Calculated properties

Calculations on an In atom (with a share of the trapped electrons; neighbours O at 2.08, 2.10 and 2.23 Å; nearest metal Zn at 2.66 Å; 1.57 Å from the defect) at an O vacancy holding one H (charge -1; as H on metal; the missing O was bonded to 1 In and 3 Zn; nearest metals In at 1.6 Å, In at 1.8 Å, Zn at 2.0 Å, Zn at 3.6 Å and In at 3.9 Å) in amorphous phase of InGaZnO4 (270 K/ps quench) with r²SCAN (remark: a learned potential made the glass; metals trap two of the electrons, and in HSE06 such forms are almost never as stable as charge +1; includes a lasting rearrangement of the glass) yield an additional s electron count in the atom's sphere compared with its defect-free value of 0.17.